DFT results

MACE-MPA-0 (machine-learned potential) predicts that AlInPd2Pt2Ti2 [P-4m2] (remark: doubtful: it relaxed to a cell whose proportions differ from the given one's by over 8%) has a formation energy of -0.80 eV per atom.